According to r2SCAN+rVV10, the antipolar Pbca phase of HfO$_{2}$ with Y and W substituted on 12.5% and 6.25% of the cation sites, respectively (0 GPa, Hf$_{26}$Y$_{4}$W$_{2}$O$_{64}$ quasirandom supercell, single configuration) has an effective coordination number of oxygen of 3.3 and a d$_{mean}$(O), bond length of 2.123 Å.

At the PBE0-D3(BJ) on r2SCAN+rVV10 geometries level, one triplet O2 molecule in vitreous Nb$_{2}$O$_{5}$ (energetically preferred site in one glass model, centered 2.68 Å from the nearest atom of the unperturbed network, closest approach O–O at 2.68 Å) (remark: not checked against measurements; a learned potential made the glass; the search can miss sites where the gas takes an electron or reacts) shows an energy of solution from the gas phase (negative if energetically favourable) of 0.09 eV.

According to ωB97M-V//ωB97X-D3(BJ), the gas-phase ion-pair formation e⁻ + Ti(NMe2)(OH)3 → Ti(OH)3⁻ + NMe2⁺ (rearranged) + e⁻ (remark: not checked against measurements) has a 0 K thermochemical threshold energy of 8.43 eV.

At the ωB97X-D3(BJ) level, the pre-reaction complex of the gas-phase protolysis RhCl3 + (CH3)2NNH2 → Rh(CH3N(CH3)NH)Cl2 + HCl (spin-zero state) shows a Rh-Cl internuclear distance for the bond broken in going from reactants to products of 2.32 Å, a MBO(Rh–Cl) for the bond broken during the reaction of 0.78, a H-N internuclear distance for the bond broken in going from reactants to products of 1.01 Å, a MBO(H–N) for the bond broken during the reaction of 0.92, a r(Rh–N) for the bond made in the reaction of 1.96 Å and a Rh–N Mayer BO (bond made in the reaction) of 1.15.

According to TASK on r2SCAN geometries, cubic SrTiO3 (Pm-3m) with W on 3.7% of the Ti sites (6.2×10²⁰ cm⁻³) (periodic array of neutral dopants, at the undoped r2SCAN lattice, no spin-orbit coupling) (remark: the same calculation in HSE06 missed its lab check) has a calculated electron-induced band gap change in the pristine host (jellium model, equal carrier density) of 0.120 eV, an optical mass of the pristine host at the same free-electron density with compensating jellium of 0.775 m0 and an unscreened ω$_{p}$ of the jellium-compensated pristine host at equal electron concentration of 1.49 eV.

At the DFT-r2SCAN level, an O atom (bonded to 2 In and 1 Ga; to 3 In and 1 Ga without the defect; 3.33 Å from the defect) at an O vacancy with one H 4.1 Å away (charge -1; as H on metal; the missing O was bonded to 3 In and 1 Ga; the metals nearest to the vacant site are In at 1.6 Å, In at 1.7 Å, In at 2.5 Å, In at 3.3 Å and In at 3.4 Å) in a-InGaZnO (In:Ga:Zn = 4:1:1) (remark: not checked against measurements; a learned potential made the glass; it may ionize in a larger cell; metals trap two of the electrons, and in HSE06 such forms are almost never as stable as charge +1; without the cell's charged background, about 0.2 eV higher per unit of positive charge; with the core hole its sign may differ) shows an initial-state chemical shift of the O 1s binding energy from its mean in the defect-free film of -0.28 eV and an initial-state chemical shift of the O 1s XPS binding energy from the same atom's defect-free value of -0.40 eV.

At the DFT-HSE06 level, the cadmium-cadmium pair (Cd$_{\mathrm{Ga}}$–Cd$_{\mathrm{Ga}}$) in α-GaN (minimum-energy configuration at every charge state) (remark: the spin is unsure; not checked against measurements) shows a relaxation volume ΔV$_{rel}$ of the +1 charge state, Fermi energy at the valence band edge of 17.5 Å³, a V$_{rel}$ (q = +1, E$_{F}$ = CBM) of 23.6 Å³, a strain derivative of the defect formation energy, dE_f/dε, for biaxial tension in the (001) plane, q = +1, E$_{F}$ at the VBM of -348 meV/%, a strain sensitivity of the defect formation energy under [100] uniaxial tensile stress, signed minimum over orientations (q = +1, Fermi level at VBM) of -154 meV/% and a strain coefficient of the formation energy (tension positive) for uniaxial loading along [100] with free lateral relaxation, most positive over orientations, charge +1, Fermi level at E$_{V}$ of -68 meV/%.

At the PBEsol (partly with r2SCAN force constants) + T-matrix and Boltzmann transport level, As on O's site in ZnInGaO4 (space group R3m) (ordered model, (1 Ga + 3 Zn)-coordinated O site, neutral, 1 unpaired electron, 1e20 defects/cm³, 300 K, relaxation-time approximation) (remark: the same calculation in r2SCAN missed its lab check; leaves out scattering by the defect's spin or reorientation; the real, disordered material conducts heat much less well) shows a vibrational frequency below which modes carry 50% of the phonon heat flux of 1.2 THz and a phonon mean free path ℓ at which the normalised accumulated κ is 50% of 190 nm.